Simulation summary

We ran HSE06 hybrid DFT on AuRb (Pnma, No. 62) and found that its computed VBM–CBM gap is 0.82 eV.

When Pt₃W (P6₃/mmc, No. 194) is calculated with DFT (PBE), the computed VBM–CBM gap is 0.00 eV.

When Ba₂GeS₄ (Pnma, No. 62) is calculated with DD-r2SCANH with spin-orbit coupling, the computed VBM–CBM gap is 4.10 eV.

When BaBiCs (P6₃/mmc, No. 194) (start: r²SCAN) is calculated with GW (G0W0 from r2SCAN), the computed VBM–CBM gap is 1.19 eV.

We ran HSE06 hybrid DFT on AgBi₂RhSc₂ (P4̄m2, No. 115) and found that its computed VBM–CBM gap is 0.19 eV.

When BaP₂Se₄Si₃ (C2, No. 5) is calculated with an optimally tuned hybrid with spin-orbit coupling, the computed VBM–CBM gap is 2.96 eV.

We ran r2SCAN meta-GGA on Ga₂H₄NaRb (P2₁/m, No. 11) and found that its computed VBM–CBM gap is 1.35 eV.

When BaCF₂O₂ (C2/m, No. 12) is calculated with HSE06 hybrid DFT, the computed VBM–CBM gap is 7.24 eV.

When NaCa7 (Im-3m) is calculated with r2SCAN meta-GGA, the computed VBM–CBM gap is 0.00 eV.

When Nd₅Tl₃ (I4/mcm, No. 140) is calculated with DFT (PBE) (remark: 4f levels left out), the computed VBM–CBM gap is 0.00 eV.

When CdNa₂S₂ (P3₂21, No. 154) is calculated with HSE06 hybrid DFT, the computed VBM–CBM gap is 2.66 eV.

When AlMn₃O₈Tl (R3̄m, No. 166) is calculated with HSE06 hybrid DFT, the computed VBM–CBM gap is 2.90 eV.